Simulation summary

r2SCAN predicts that a Zn atom (bonded to 4 O; 2.66 Å from the defect) at an O vacancy (charge 0; the missing O was bonded to 1 In and 2 Ga; nearest metals In at 1.5 Å, Ga at 1.6 Å, Ga at 2.4 Å, Zn at 2.7 Å and In at 3.4 Å) in amorphous 3:1:1 indium-gallium-zinc oxide (remark: such values missed their lab check; a learned potential made the glass) has a C_Q (e²qQ/h) of ⁶⁷Zn of -15.2 MHz and an asymmetry parameter η of the electric field gradient tensor of 0.78.